Calculated properties

r2SCAN+rVV10 predicts that the etch step *GaBr2 + HBr(g) → *GaBr2-Br + H (on 1 Br) (HBr splitting its H-Br bond; once the site has reacted with 2 HBr) on unpassivated surface of amorphous InGaZnO$_4$ (at a site with one Ga that starts bonded to O at 1.86, O at 1.96, O at 2.01, O at 2.03 and Br at 2.36 Å, 1.16 nm² cell) (remark: one patch of a glass that a learned potential made; the reference surface relaxed to a lower form; the site starts with other ligands than the equation's) has a Ga–Br distance of the newly created bond at the product geometry of 2.43 angstrom.

r2SCAN+rVV10 gives the reaction H2 → H* + H* (on the surface's metal atoms) on Ru(0001)-(2×2)-O (0.25 ML, hcp sites) (1.01 nm² supercell) a partial charge of the reacting Ru atom at the transition state from Bader analysis of 0.04 e.

rev-vdW-DF2 predicts that chlorine replacing one titanium atom 4.6 Å below the C54 TiSi$_2$(131) surface terminated by silicon and titanium (Cl relaxes to an off-site position, axes chosen so that a < b < c) (remark: this method missed its lab check on pure metals; a host atom moved far off its site; metastable, as a structure with a displaced host atom lies lower) has a formation energy of substitutional Cl on the Ti site relative to HCl(g) − 1/2 H$_2$(g) and Ti(s) of 4.97 eV.

r2SCAN gives Te on a lattice site next to Al on a lattice site (TeSi–AlSi) in Si (charge state +1) (remark: such values missed their lab check; one k-point can split like atoms by about 0.3 eV; the frozen core may make Si's shifts 10 to 20% too large) a Si 2p binding-energy shift from the defect-free crystal in the initial-state approximation (average of 3 atoms 3.0 Å from the defect center) of -0.24 eV, a Si 2p binding-energy shift from the defect-free crystal in the initial-state approximation (average of 3 atoms 3.3 Å from the defect center) of 1.03 eV, a Si 2p binding-energy shift from the defect-free crystal in the initial-state approximation (average of 2 atoms 4.0 Å from the defect center) of 0.21 eV, a Si 2p binding-energy shift from the defect-free crystal in the initial-state approximation (average of 2 atoms 4.1 Å from the defect center) of 0.39 eV, a Si 2p binding-energy shift from the defect-free crystal in the initial-state approximation (average of 3 atoms 4.8 Å from the defect center) of 0.13 eV and a Si 2p binding-energy shift from the defect-free crystal in the initial-state approximation (average of 3 atoms 5.0 Å from the defect center) of 0.40 eV.